* gas-phase protolysis NiCp2 + N2H4 → Ni(NH2NH)Cp + CpH: ωB97X-D3(BJ) ΔS_rxn at 298 K and 1 bar 15.8 J/(mol K), ΣZPE(products) − ΣZPE(reactants) 0.4 kJ/mol
* the reaction N2H4* + Br* → NH2NH* + HBr* on Mo(110) precovered with 5.3 Br per nm², 1.12 nm² cell: harmonic transition-state theory on r²SCAN+rVV10//rev-vdW-DF2 (remark: the same calculation in rev-vdW-DF2 missed its lab check on clean surfaces' barriers; the layer rearranges into a higher form than its reference, and a lower one may exist; a lower minimum lies just before the saddle) lg(kf/s⁻¹) at 200 °C, site-normalised, unit coverages -5.2, lg(kf/s⁻¹) at 300 °C, site-normalised, unit coverages -1.9, lg(kf/s⁻¹) at 400 °C, site-normalised, unit coverages 0.4
* TiO₂ in its anatase form, film orientation: (100), biaxial strain: +1%, space group: Imma, No. 74: r²SCAN+rVV10 (remark: not checked against measurements) fractional contribution of oxygen to the valence band edge 0.98, Ti contribution to the conduction band minimum 0.98
* low-density a-InGaZnO₄ (ρ = 4.75 g/cm³), O atom (neighbours Ga at 1.87 Å (which has 4 O), In at 2.15 Å (5 O), In at 2.26 Å (5 O), In at 2.27 Å (5 O); 2.49 Å from the defect) at interstitial H (charge -1; as H on metal; nearest metals In at 1.9 Å, In at 2.1 Å, In at 2.8 Å, In at 2.8 Å and Zn at 2.9 Å): DFT (r2SCAN) (remark: such values missed their lab check; a learned potential made the glass; the structure isn't a minimum in HSE06; usually not the lowest form at this charge) ¹⁷O quadrupole coupling constant (C_Q) 1.79 MHz, ηQ 0.74